{"formula": "(1 1 0) c-silicon surface", "case": "H-terminated 3.8 Å slab", "xc": "PBEsol", "E_vac − E_VBM [eV]": 5.1}
{"formula": "RhCo", "sg": "P63/mmc", "case": "(10-10) surface, 6.8 Å film", "xc": "vdW-DF2", "work function [eV]": 4.9}
{"formula": "Li3TlK2I3Br3", "sg": "Cm, no. 8", "xc": "PBE", "calculated band gap [eV]": 3.4}
{"formula": "(0 1 0) ordered NiGe0.5Si0.5 surface", "sg": "Pmc21, no. 26", "case": "16.9 Å slab", "xc": "PBEsol", "calculated band gap [eV]": 0.0}
{"formula": "(1 0 0) gallium-I surface", "case": "9.1 Å slab", "observed": "Ga (Cmce): mean surface energy 0.767 J/m² (283 to 293 K)", "xc": "PET-OMAD-S (machine-learned potential)", "surface energy γ [J m-2]": 0.6}
{"formula": "Cd5HgS6", "sg": "Pm", "case": "neutral Cd vacancy (site 3 of 5), 24-atom cell", "xc": "MS2", "remark": "doubtful: the moment doesn't fit the electron count, so bands are partly filled on this k-mesh", "total spin magnetic moment of the cell [μ_B]": 1.355, "largest atomic spin magnetic moment [μ_B]": 0.205}
{"formula": "HfCoNiSi2 (hafnium cobalt nickel silicide)", "sg": "C2/m, no. 12", "case": "(0 1 0) surface plane, 5.5 Å slab", "xc": "r2SCAN+rVV10", "mean density of states in a window of roughly ±0.2 eV centred on EF [states/eV per atom]": 0.831}
{"formula": "Bi2Sb4Te9", "sg": "C2/m", "case": "sheet, 1 layer", "xc": "PBE+D3(BJ)", "cleavage energy Ecl [J m-2]": 0.5}